amorphous In2O3, In atom (bonded to 6 O at 2.10 to 2.33 Å), defect-free, quenched sample 5; LAK on r2SCAN geometries (remark: such values missed their lab check, which had only other elements; a learned potential made the glass); ¹¹⁵In NMR quadrupolar coupling parameter C_Q 194 MHz
amorphous indium gallium zinc oxide with an atomic ratio of In:Ga:Zn = 3:2:1, In atom (bonded to 6 O; 2.60 Å from the defect) at interstitial H (charge +1; as a hydroxyl; nearest metals In at 2.4 Å, In at 2.6 Å, Ga at 3.0 Å, In at 3.1 Å and In at 3.3 Å); LAK on r2SCAN geometries (remark: such values missed their lab check, which had only other elements; a learned potential made the glass); ¹¹⁵In NMR quadrupolar coupling parameter C_Q -169 MHz